Calculated properties

Formula & Symmetry & Case & Functional & Remark & Result & observed \\
\hline
B11 TiAu & P4/nmm, No. 129 & - & the RPA on formation and cohesion (on r²SCAN's orbitals) & - & atomisation energy per atom within the random phase approximation (RPA) 4.38 eV atom⁻¹ & - \\
ZrZn & Pm-3m & - & r2SCAN & - & shear modulus 53 GPa; elastic modulus (E) 137 GPa & - \\
Pd4InSi & Pmc2_1, No. 26 & - & r2SCAN & - & shear modulus 40 GPa; elastic modulus (E) 108 GPa & - \\
K3MgCo2F9 & P4/mmm, No. 123 & - & r²SCAN+U & - & calculated E_gap 3.9 eV & - \\
chalcopyrite silver indium sulfide & I-42d, No. 122 & - & r2SCAN & - & decomposition energy for release of solid S 0.69 eV per S atom; first-stage gravimetric sulfur release capacity 4.5 % & - \\
LiMgAlH6 & R3, No. 146 & reaction: emptying_H2 & the RPA on a reaction (on r²SCAN's orbitals, with some energies from r²SCAN) & from its rivals & mean ΔE_RPA for complete H2 loss 0.65 eV per molecule & - \\
SiPN3 & Cc, No. 9 & - & r²SCAN+rVV10 & - & volume 11 Å³/atom & - \\
Mn3Rh & Cmcm, No. 63 & - & r2SCAN & - & E_f -0.3 eV atom⁻¹ & - \\
Y12Ni6Pb & Im-3 & - & r2SCAN & - & volume 24 Å³/atom & - \\
ScNi5 & P6/mmm, No. 191 & - & r2SCAN & - & B_0 178 GPa & - \\
Y2SeS2 & Immm, No. 71 & - & HSE06 & - & absolute Raman efficiency of the dominant line above 50 cm⁻¹ at the HSE06 level 291.0 10⁻⁹ per cm and steradian; sum of HSE06 scattering efficiencies of all Raman peaks above 50 cm⁻¹ excluding longitudinal optical phonons 899.0 10⁻⁹ per cm and steradian; fraction of the total integrated Raman intensity in the strongest peak (HSE06) 32 %; highest zone-centre vibrational wavenumber from HSE06, excluding the LO shift 308 cm-1 & - \\
TcFe3Si8 & P4/mmm, No. 123 & - & r2SCAN & - & mass density 5.19 g/cm³; decomposition energy ΔE_d (compound minus competing phases) 150 meV/atom; cohesive energy (E_coh) 4.99 eV atom⁻¹; Fermi-level density of states 0.36 per eV per atom & - \\
Ba5Bi2O2 & C2/m, No. 12 & (40-1) slab & r²SCAN+rVV10 & - & surface energy 0.5 J/m² & - \\
C3H9O3NS & P2_12_12_1, No. 19 & - & r²SCAN+D4 & - & shear modulus 8 GPa; elastic modulus (E) 21 GPa & - \\
Zn2Ge2As3P & C2, No. 5 & - & r2SCAN & - & mass density 5.06 g/cm³; decomposition energy ΔE_d (compound minus competing phases) 3 meV/atom; cohesive energy (E_coh) 3.08 eV atom⁻¹ & - \\
NdAu3In3 & Pmmn, No. 59 & (001) slab & r2SCAN & - & workfunction 4.4 eV & - \\
O-form phosphorus pentoxide & - & - & r2SCAN & - & B_0 43 GPa & P2O5 (amorphous): bulk modulus 25.3 GPa \\
Y6Ir5 & Immm & (100) surface & r2SCAN & - & surface energy 1.4 J/m² & - \\
orthorhombic GdVO3 & - & - & r²SCAN+U & - & magnetic moment per atom 1.0 Bohr magnetons per atom & - \\
Fe2BiO & I4_1/amd, No. 141 & - & r2SCAN & - & maximum local moment m_max 2.88 Bohr magnetons; volume magnetization μ_0M 0.00 T; magnitude of the spin polarisation of the Fermi-level density of states 0.00 %; energy advantage of parallel spin alignment over the best alternative arrangement -88 meV per magnetic atom & - \\
LaMgNi4 & F-43m, No. 216 & - & r2SCAN & the magnetic order is undecided & magnetic moment per atom 0.1 Bohr magnetons per atom & - \\
hexagonal strontium manganite & P6_3/mmc, No. 194 & - & PBE0 & - & E_f -2.3 eV atom⁻¹ & - \\
methane (CH4) & I-43m, No. 217 & - & r²SCAN+D4 & - & magnetic moment per atom 0.0 Bohr magnetons per atom & - \\
TiFeNi14 & P4/mmm, No. 123 & (201) slab & r2SCAN & - & surface energy 2.4 J/m² & - \\
V5Mn4Os & P4/mmm, No. 123 & - & r2SCAN & - & volume 13 Å³/atom & - \\
Y4Ga2O9 & P2_1/c, No. 14 & - & r2SCAN & - & E_f -3.3 eV atom⁻¹ & - \\
orthorhombic silver(II) fluoride & - & reaction: release_F2 & the RPA on a reaction (on r²SCAN's orbitals) & - & energy required to liberate one F2 molecule at the RPA level 2.47 eV per molecule & - \\
Ta2Cr2C3 & R-3m, No. 166 & (10-14) slab & r2SCAN & - & workfunction 3.8 eV & - \\
PdSn & Pm-3m, No. 221 & - & r2SCAN & - & mass density 10.05 g/cm³; decomposition energy ΔE_d (compound minus competing phases) 212 meV/atom; cohesive energy (E_coh) 3.95 eV atom⁻¹; Fermi-level density of states 0.42 per eV per atom & - \\
MnCoCuGe2 & Pmma, No. 51 & (011) slab & PBEsol & - & surface energy 1.7 J/m² & - \\
TiIn & P4/mmm, No. 123 & (201) slab & r2SCAN & - & surface energy 1.4 J/m² & - \\
NaZnP & P4/nmm, No. 129 & - & r2SCAN & - & mass density 3.55 g/cm³; decomposition energy ΔE_d (compound minus competing phases) 21 meV/atom; cohesive energy (E_coh) 2.51 eV atom⁻¹ & - \\